Computed values

| Formula | Case | Functional | Remark | Result |
|---|---|---|---|---|
| AlHI2* → AlI2* + H* on the Al-terminated D0₂₃ ZrAl3(110) surface | - | harmonic transition-state theory on RPBE//rev-vdW-DF2 | - | log10 kf(200 °C) in s⁻¹ 10.5; log10 kf(300 °C) in s⁻¹ 11.1; log10 kf(400 °C) in s⁻¹ 11.4; log10 of the reverse rate constant in s⁻¹ at 300 °C, per site at unit coverages 11.6; log10 of the reactive uptake coefficient per gas-surface collision at T = 300 °C 0.0 |
| reaction Ni(tmeda)Cl* → NiCl* + tmeda* on Al-terminated NiAl(100) | tmeda: tetramethylethylenediamine | harmonic transition-state theory on rev-vdW-DF2 | this method missed its lab check on barriers; no saddle was found on the path | log10 kf(200 °C) in s⁻¹ 8.8; log10 kf(300 °C) in s⁻¹ 9.8; log10 kf(400 °C) in s⁻¹ 10.5; log10 of the reverse rate constant in s⁻¹ at 300 °C, per site at unit coverages 11.1 |
| reaction AlH3(N(CH3)3)* → AlH2(N(CH3)3)* + H* on Ir(111) precovered with 1.9 hfac per nm² | 1.61 nm² cell, hfac: hexafluoroacetylacetonate | harmonic transition-state theory on RPBE//rev-vdW-DF2 | it may split as it lands; may be too fast, as any rise to the separated fragments isn't counted | log10 kf(200 °C) in s⁻¹ 12.1; log10 kf(300 °C) in s⁻¹ 12.3; log10 kf(400 °C) in s⁻¹ 12.5 |
| Cu(dmap)2* to Cu(CH3N(CH3)CH2CH(CH2)O)(dmap)* + H* step on Al-terminated θ-CuAl2(001) at a C2H5 precoverage of 5.5 per nm² | 1.83 nm² cell, dmap: 1-dimethylamino-2-propoxide | harmonic transition-state theory on r2SCAN+rVV10//rev-vdW-DF2 | the same calculation in rev-vdW-DF2 missed its lab check on clean surfaces' barriers; the surface itself rearranges; the layer rearranges into a higher form than its reference, and a lower one may exist; an adsorbed state may be short-lived; it may split as it lands; may be too fast, as any rise to the separated fragments isn't counted | log10 kf(200 °C) in s⁻¹ -4.3; log10 kf(300 °C) in s⁻¹ -1.1; log10 kf(400 °C) in s⁻¹ 1.1 |
| reaction AlH3(N(CH3)3)* → AlH3* + N(CH3)3* on Ru(0001) precovered with 1.3 hfac per nm² | 1.59 nm² cell, hfac: hexafluoroacetylacetonate | harmonic transition-state theory on RPBE//rev-vdW-DF2 | it may split as it lands; may be too fast, as any rise to the separated fragments isn't counted | log10 kf(200 °C) in s⁻¹ -8.0; log10 kf(300 °C) in s⁻¹ -4.4; log10 kf(400 °C) in s⁻¹ -1.9 |
| surface reaction CH3OH* → CH3* + OH* on the (110) facet of Mo precovered with 2.3 acac nm⁻² | 1.75 nm² cell, acac: acetylacetonate | harmonic transition-state theory on RPBE//rev-vdW-DF2 | the layer has a lower arrangement that the search missed; the barrier may be too low, as DFT didn't follow the whole path | log10 kf(200 °C) in s⁻¹ 2.9; log10 kf(300 °C) in s⁻¹ 4.9; log10 kf(400 °C) in s⁻¹ 6.4; log10 of the reactive sticking probability at 300 °C, assuming no blocking by the layer -13.3 |
| the reaction SiClI2* → SiClI* + I* on Ni/Si-terminated NiSi(010) (axes b < a < c) | - | harmonic transition-state theory on optB88-vdW//rev-vdW-DF2 | the same calculation in rev-vdW-DF2 missed its lab check on barriers; the barrier may be too low, as DFT didn't follow the whole path | log10 kf(200 °C) in s⁻¹ 11.5; log10 kf(300 °C) in s⁻¹ 11.7; log10 kf(400 °C) in s⁻¹ 11.8; log10 of the reverse rate constant in s⁻¹ at 300 °C, per site at unit coverages 4.3 |
| the reaction SiI3OH* → SiI3* + OH* on Si-terminated hexagonal MoSi2(10-11) | - | harmonic transition-state theory on RPBE//rev-vdW-DF2 | the surface itself rearranges; the reactant is unbound in this method, so this means little | log10 kf(200 °C) in s⁻¹ -2.3; log10 kf(300 °C) in s⁻¹ 0.2; log10 kf(400 °C) in s⁻¹ 2.0 |
| scission of surface-bound CHCHC into surface-bound C2H2 and a carbon adatom on Rh(100) | - | harmonic transition-state theory on optB88-vdW//rev-vdW-DF2 | the same calculation in rev-vdW-DF2 missed its lab check on barriers | log10 kf(200 °C) in s⁻¹ 9.1; log10 kf(300 °C) in s⁻¹ 9.8; log10 kf(400 °C) in s⁻¹ 10.3; log10 of the reverse rate constant in s⁻¹ at 300 °C, per site at unit coverages -0.2 |
| AlH2(a) → AlH(a) + H(a) on RuAl(110)-Al/Ru | - | harmonic transition-state theory on optB88-vdW//rev-vdW-DF2 | the same calculation in rev-vdW-DF2 missed its lab check on barriers | log10 kf(200 °C) in s⁻¹ 12.8; log10 kf(300 °C) in s⁻¹ 12.9; log10 kf(400 °C) in s⁻¹ 12.9; log10 of the reverse rate constant in s⁻¹ at 300 °C, per site at unit coverages 12.4 |